1. (100)-oriented CaNi3Sb2 surface [#12], 7.1 Å thick layer: HSE06 hybrid DFT vacuum work function 4.22 eV
2. UV2O6 [#12]: mTASK maximum site-projected spin moment 1.548 μ_B
3. Co5Te6, (10-11)-oriented film, thickness ≈ 11 Å, S substituted for the outermost Te: N12 DOS within ~0.2 eV of EF 0.858 states/eV per atom
4. (010)-oriented Ca3Ni2Ga4 surface [#12], 6.4 Å thick layer: r2SCAN meta-GGA vacuum work function 3.00 eV
5. (010)-oriented Rh2CuAl8 surface [#12], 20.4 Å thick layer: r2SCAN meta-GGA average nearest-neighbor distance 2.533 angstrom, geometric slab thickness excluding atomic radii 18.06 angstrom, shortest nearest-neighbor distance 2.461 angstrom
6. Ta5C2N3 [Cm], neutral Ta vacancy (site 1 of 5), 30-atom cell: r2SCAN meta-GGA mean outward relaxation of the nearest neighbours around the defect 0.161 angstrom, maximum change in position of a host atom 0.204 angstrom
7. Ta2O5 [Cmmm], neutral Ta vacancy, 28-atom cell, Ta-rich: MACE-MPA-0 (machine-learned potential) E_form 13.10 eV
8. Cu2ZnGeS2Te2 [#42], silicon replacing germanium, on 1 of 4 sublattice sites: BEEF-vdW (remark: doubtful: it includes the strain energy of another functional's geometry) substitution energy -0.28 eV
9. rocksalt titanium nitride [#225], lanthanum replacing titanium, on 1 of 27 sublattice sites: WC DOS within ~0.4 eV of EF 0.402 states/eV per atom
10. IrGe [Pnma], (110) surface, 4.5 Å film: HSE06 hybrid DFT vacuum work function 4.86 eV
11. magnesium telluride (MgTe) [#225]: HSE12 isotropic aggregate VP 4.468 km s⁻¹, vt (polycrystal) 2.651 km s⁻¹, Debye temperature (elastic) 295.0 K
12. (001)-oriented SrMg2Rh surface [#63], 8.0 Å thick layer: SOGGA vacuum work function 3.44 eV
13. SrCaCd2P3 [#8]: PET-OMAD-S (machine-learned potential) arithmetic mean of the Voigt and Reuss shear moduli 34.59 GPa, E_VRH 85.95 GPa, ω_max(Γ) of the simulation cell 405.6 cm-1, alloy formation enthalpy from the C2/m parent compounds Sr2Cd2P3 and Ca2Cd2P3 6.712 meV per atom, isotropic Poisson ratio (VRH) 0.242, isotropic aggregate VP 4.662 km s⁻¹
14. (001)-oriented Zr3NbBi surface [#12], 11.0 Å thick layer: DFT (PBEsol) vacuum work function 4.17 eV
15. Sc2Ir3Sn2 [#160], neutral iridium monovacancy (site 3 of 3), 28-site supercell: DFT-LDA DOS within ~0.4 eV of EF 0.458 states/eV per atom
16. (100)-oriented SrMg2Bi2 surface [#12], 9.8 Å thick layer: v2-sregTM vacuum work function 3.96 eV
17. InGa6P2As5 [#8], neutral antisite arsenic on the gallium sublattice (site 1 of 6), 28-site supercell: TPSS calculated ε(lowest unoccupied) − ε(highest occupied) 0.086 eV
18. Cd2ZnS2Te [Cm]: DFT (PBEsol) (remark: without LO-TO splitting) highest Γ-point phonon frequency 303 cm-1
19. (11-20)-oriented Rh3Cu surface [#187], 8.0 Å thick layer: r²SCAN+SOC (remark: doubtful: it includes the strain energy of another functional's geometry) surface energy 2.32 J m-2
20. Ta2CoSi2 [#12]: optPBE-vdW (remark: doubtful: it includes the strain energy of another functional's geometry) enthalpy of formation -0.51 eV atom⁻¹
21. Rh3Ni [#221], platinum replacing nickel, on 1 of 8 sublattice sites: HSE12s DOS within ~0.4 eV of EF 0.431 states/eV per atom, spin polarization near the Fermi level -51.01 %, maximum site-projected spin moment 1.535 μ_B
22. (11-20)-oriented InGaP2 surface [#156], 8.0 Å thick layer: r2SCAN meta-GGA calculated band-gap energy 1.97 eV [expt.: bulk InGaP2 (phase not stated): band gap = 1.8 eV]
23. tetragonal perovskite SnTiO3, aluminum replacing tin, Al doping level: 25%: DFT-LDA (remark: doubtful) total magnetic moment per cell 0.123 μ_B, maximum site-projected spin moment 0.030 μ_B
24. (100)-oriented LaOsGe3 surface [#107], 8.8 Å thick layer: WC calculated band-gap energy 0.00 eV